First-principles data

crystal; case; functional; remark; result
gas-phase reaction ZrCp2Cl2 + H2O → ZrCpCl2(OH) + CpH; -; ωB97M(2)//PBE0-D3(BJ); not checked against measurements; reaction enthalpy at 298 K 36.9 kJ mol⁻¹
isolated system of one neutral manganese atom and one neutral ruthenium atom; lowest-energy state found, with respect to the isolated atoms; scalar-relativistic MP2; "not checked against measurements; less sure, as one determinant describes the pair poorly"; pair potential V(r) at r = 0.6 Å 986.6 eV
low-density non-crystalline InGaZnO4 (mass density 5.53 g/cm³); "Zn atom (bonded to 4 O; 3.67 Å from the defect) at an O vacancy (charge +2; the missing O was bonded to 2 In and 1 Zn; nearest metals In at 2.2 Å, In at 2.4 Å, Zn at 2.6 Å, Zn at 3.7 Å and Zn at 3.7 Å)"; LAK on r²SCAN geometries; "such values missed their lab check; a learned potential made the glass"; C_Q(⁶⁷Zn) -21.3 MHz
isolated Ru adatom on Ir(110); -; r²SCAN+rVV10; "this method missed its lab check on barriers; functionals disagree on its spin; the slab's magnetism may be an artefact"; adatom migration barrier for hopping in the second most favourable direction 1.644 eV